First-principles data

* L12 Fe$_3$Pt, +3% uniaxial strain along [110]: v2-sregTM (remark: doubtful: the cells may differ in a second way, such as a distortion that only some of them made, so their differences needn't come from the stated change) electronic DOS in a window of about ±0.2 eV centered on the Fermi energy 0.786 states/eV per atom
* W$_2$MoSe$_6$ (P$\bar{6}$m2, no. 187), -1.5% biaxial strain in the (0001) plane: SCAN average electron effective mass 0.51 m0